First-principles data

r²SCAN+rVV10 predicts that amorphous SiO2 bearing 4.1 Si-CH3 per nm², with adsorbed Cl2 (adsorbed without dissociation, 0.69/nm²) (remark: not checked against measurements; one small patch, and a learned potential made the glass; at best metastable, as a reacted form is lower in r2SCAN+rVV10) has an adsorption energy (negative if bound) of -0.39 eV.